Computed values

* clean anatase TiO$_{2}$(101) surface, ordered monolayer of the carboxylic acid C11H5F17O2 (R-COOH → RCOO* + H*, R = 1H,1H,2H,2H-perfluorodecyl, H* on a surface anion), 3.45 molecules/nm², 2 per cell: rev-vdW-DF2 (remark: not checked against measurements) reaction energy per molecule (from the uncoated surface and the gas, negative if favourable) -1.91 eV, reaction energy per area (from the uncoated surface and the gas, negative if favourable) -6.6 eV/nm²
* orthorhombic TiSi$_{2}$ (Cmcm, #63), chlorine at an interstitial site (Cl$_\text{i}$): PBEsol + defect scattering theory (remark: not checked against measurements; a host atom left its site as it relaxed) residual resistivity in the dilute limit (averaged over directions) 69.0 μΩ cm per at.%
* β-Si$_{3}$N$_{4}$(0001) with NH$_{2}$ and NH coverages of 6.0 and 6.0 nm⁻², band of the Si-N stretch of NH2 bonded to Si (mixed with the motion of the slab's own bonds; one mode per cell) at the reacting site before the step N-H* + SiH2I2 → N-SiH2I* + HI, cell area 1.5 nm²: rev-vdW-DF2 mean length of the stretching bonds 1.741 Å
* a-In–Ga–Zn–O with cation ratio In:Ga:Zn = 1:1:2, Zn atom (bonded to 4 O; 2.59 Å from the defect) at interstitial H (charge +1; as a hydroxyl; nearest metals Ga at 2.5 Å, Zn at 2.6 Å, Zn at 2.6 Å, Ga at 2.7 Å and In at 2.7 Å): LAK on r2SCAN geometries (remark: such values missed their lab check; a learned potential made the glass; the sign means little, as η is near 1) quadrupole coupling C_Q of ⁶⁷Zn -15.4 MHz